First-principles data

LiPt2In2Sn (space group P6_3/mmc); r2SCAN; magnetic moment: 0.0 μB/atom